## reaction Ru(PhEt)(chd)* → Ru(chd)* + PhEt* on Ru(0001) precovered with 7.5 CO per nm², 1.59 nm² cell, PhEt: ethylbenzene, chd: 1,3-cyclohexadiene
rev-vdW-DF2 results
remark: this method missed its lab check on clean surfaces' barriers; any barrier to entering the layer is left out; DFT didn't follow the whole path; the saddle is mainly another motion than the bond's breaking
apparent activation energy relative to the gas-phase reactant: -0.81 eV

## H at an O vacancy near the interface of SiO₂ with the polar faces of 4H-SiC, 3.1 Å into the amorphous SiO₂ from interface 1, the Si face (0001) of 4H-SiC against SiO₂
HSE06 results
remark: one site in one model; not checked against measurements
energy gain on capture of a free H atom (positive if bound) without change of the charge state +1: 4.18 eV
energy gain on capture of a free H atom (positive if bound) without change of the charge state 0: 1.72 eV
binding energy of H relative to the gas-phase atom (Fermi energy at the valence-band maximum of 4H-SiC, positive if favourable): 3.03 eV
binding energy with respect to free atomic hydrogen for a mid-gap Fermi level in 4H-SiC (positive means favourable): 2.72 eV

## clean nickel (111) surface, ordered monolayer of the phosphonic acid C8H19O3P (R-PO(OH)2 → RPO3H* + ½ H2, R = octyl), packing density 3.85 molecules/nm², 1 per supercell
rev-vdW-DF2 results
remark: this kind of calculation missed its lab check
ML thickness (top atom of uncoated substrate to top atom of film, leaving out H): 10.0 Å

## CH₃OH* → CH₂OH* + H* on Ir(111) precovered with 3.9 CO/nm², simulation cell of 1.03 nm² in the surface plane
RPBE//rev-vdW-DF2 results
reverse reaction barrier with respect to separately adsorbed products: 0.85 eV
transition-state energy relative to that on the clean surface, both referenced to the gas phase: 0.58 eV

## amorphous In-Zn oxide (In:Zn = 1:2), H atom (neighbours Zn at 1.66 Å (which has 3 O), In at 2.06 Å (5 O); nearest O at 2.65 and 2.75 Å) at an O vacancy holding one H (charge -1; as H on metal; the missing O was bonded to 2 In and 2 Zn; nearest metals Zn at 1.9 Å, In at 2.1 Å, Zn at 2.4 Å, In at 2.5 Å and Zn at 2.9 Å)
r2SCAN results
remark: such values missed their lab check, which had only other elements; a learned potential made the glass; it may ionize in a larger cell; metals trap two of the electrons, and in HSE06 such forms are almost never as stable as charge +1; includes a lasting rearrangement of the glass
C_Q(²H): 0.046 MHz
EFG tensor asymmetry: 0.40

## pristine NiAl(110), ordered monolayer of the phosphonic acid C11H26NO3P (R-PO(OH)2 → RPO3H* + ½ H2, R = 11-aminoundecyl), packing density 3.46 molecules/nm², 2 per supercell
BEEF-vdW on rev-vdW-DF2 geometries results
remark: this kind of calculation missed its lab check; such changes were mostly too negative
work function change upon coating: -1.78 eV

## beta-Ga₂O₃, Ti at the Ga position next to Li at the Ga position, charge +2, spin 3/2, on the Ga site with 4 O at a mean 1.84 Å and the Ga site with 6 O at a mean 2.00 Å, about Cs symmetry, nucleus: Ti with 6 O at 1.88 to 2.13 Å, part of the defect, 3.65 Å from the atom with the most spin
PBEsol on HSE06 geometries results
remark: the ground state is unsure
local spin population from Voronoi analysis: -0.002 electrons

## TaAl₃ (I4/mmm), Al monovacancy next to the O interstitial, Al(2b) vacancy in the D0₂₂ phase
LAK + defect scattering theory results
remark: not checked against measurements; only the initial slope, as a whole at.% may add far less; spin-orbit coupling would change it; probably only metastable against splitting into two defects
isotropic average of the dilute-limit defect resistivity per at.%: 187 μΩ cm per at.%

## Pd2Al3 (P-3m1), interstitial N next to a vacancy of Al, vacancy on the 2d Al site, in a hole beside the vacant site
RPBE + defect scattering theory results
remark: not checked against measurements; another form may be the real one; only metastable, as the same atoms are lower as a pair; another form has nearly the same energy
isotropic average of the dilute-limit defect resistivity per at.%: 34.8 μΩ cm per at.%

## Si at the fcc Cu Σ13 (510)[001] symmetric tilt boundary, solute concentration at the boundary of 1 atom/0.98 nm²
PBEsol results
remark: only its sign in r2SCAN was checked against measurements
ΔW_sep per solute atom (Rice-Wang), solute at the most stable site of either fracture surface, negative for embrittlement: -0.04 eV

## AlN, Mg at the Al position next to C at the N position, q = -1, S = 1/2, approximately C_3v symmetry
DD-PBE0 on HSE06 geometries results
total aluminum spin population: 0.05 electrons
total carbon spin population: 0.67 electrons
total magnesium spin population: 0.08 electrons
total nitrogen spin population: 0.19 electrons

## Mo(hfac)3(s), molecular solid, P-3, 6 f.u. per primitive cell
rev-vdW-DF2 results
average Mo–O bond length: 2.034 Å
shortest intermolecular d(F···H): 2.40 Å
shortest intermolecular d(F···C): 3.05 Å
nearest F–F distance between neighbouring molecules: 2.85 Å
shortest intermolecular d(Mo···F): 3.95 Å

## amorphous oxide of In and Zn in the atomic ratio 2:1, O atom (neighbours Zn at 2.01 Å (which has 5 O), In at 2.10 Å (6 O), In at 2.18 Å (6 O), In at 2.23 Å (6 O)), no defects, quench #4, broadening = 1 eV, energy calibrated to expt. ZnO peak
r²SCAN with half a core hole results
remark: such values missed their lab check; a learned potential made the glass
X-ray absorption onset E_onset at the O K edge (0.25 Mb criterion): 531.58 eV
O K-edge XAS centroid (528–548 eV): 538.50 eV
energy of the 1st of 2 peaks in the oxygen K-edge X-ray absorption spectrum: 534.1 eV
O K-edge NEXAFS peak energy (2nd peak out of 2): 538.7 eV

## HF₂⁻-mediated Si–N bond breaking in the SiF₃-NHSi(NH₂)₃ cluster model of silicon nitride in water, 3 extra explicit H2O, [etchant] = 1 M, associative pathway
LC-ωPBE-D3(BJ)/SMD//B3LYP-D4 results
remark: this method missed its lab check
reactant-complex free energy at 25 °C, referenced to the free reactants: 21.7 kJ/mol
G_rel of the 1st TS (forming Si–F bond, 25 °C, zero at separated reactants): 37.0 kJ/mol
free-energy difference at 25 °C (first intermediate, an adduct, minus separated reactants): -43.8 kJ/mol
ΔG‡(TS2) with respect to the separated reactants for Si–F bond formation at 25 °C: -10.7 kJ/mol
ΔG(IM2) relative to isolated reactants (adduct, T = 25 °C): -44.5 kJ/mol
Gibbs energy ΔG of transition state 3 (hydrogen transfer step) with respect to infinitely separated reactants at 25 °C: -23.7 kJ/mol

## WSe₂ monolayer supported on a polar α-In₂Se₃-like In₂S₃ monolayer, 2×2 over √3×√3 cells with 30° rotation, polar layer strained, change upon polarization switching from away from WSe₂ to toward WSe₂
optB86b-vdW results
remark: not checked against measurements; rough, as the gap is nearly or fully closed
change in electrostatic potential discontinuity (vacuum above the slab minus vacuum below it): 2.483 V

## amorphous SiO₂ surface carrying 4.1 × 10¹⁴ OH/cm², band of the bend of CH bonded to two C and Hf (the 2nd highest in wavenumber of 6 such; one mode per cell) at the reacting site before the step O-H* + (O)2Hf(C5H5)(NMe2)* → (O)3Hf(C5H5)* + HNMe2 (earlier: HfCp(NMe2)3 binds at O-H and loses NMe2 as HNMe2, then the grafted group loses NMe2 as HNMe2 to another O-H), lateral cell size 1.5 nm²
r²SCAN+rVV10 results
remark: such values missed their lab check in r2SCAN+rVV10; one small patch, and a learned potential made the glass
wave number (harmonic): 1280 cm⁻¹
harmonic wavenumber ν̃ of the deuterated analogue (D instead of H): 1004 cm⁻¹